Calculated properties

Compound; Space group; Case; Theory; Result; observed
monoclinic ZnSiO₃; C2/m; ε_[010] = -1.5%, uniaxial; PBEsol; "strain energy 2.262 meV/atom; tension-positive uniaxial stress -4.718 GPa"; -
monoclinic ordered Mg₀.₇₅Zn₀.₂₅S; C2/m; +2.4% biaxial (010) strain at constant perpendicular cell length; LAK; direction-averaged hole mass mh (harmonic mean) 0.748 m_e; -
cubic ZrSiO₄; F4̄3m; constrained to the TiSiO₄ lattice; HSE06; computed band-gap energy 6.55 eV; unstrained ZrSiO4 (phase not stated): band gap = 6.5 eV (approximate)
trigonal Ti₂HfCN₂; P3m1; -; PET-OMat-S (machine-learned potential); average volume per atom 10.6 Å³/atom; -